First-principles data

PBEsol run on silver lead tin chloride Ag2PbSnCl6 [R3], zinc incorporated on the silver sublattice (Zn_Ag) (site 2 of 2), 12.5% Zn-doped finished: unit-cell edge length a = 7.049 Å, length of lattice vector c = 18.61 Å, ⟨d_NN⟩ (dopant site, 6-fold coordination) = 2.573 Å, ΔV/V (per-atom volumes) = 0.034 %
r2SCAN run on CsCl-type CoSi, niobium incorporated on the cobalt sublattice (Nb_Co), 25% Nb-doped finished: density of electronic states g(E) within roughly 0.4 eV on either side of the Fermi level = 0.416 states/eV per atom, spin polarization near the Fermi level = -6.59 %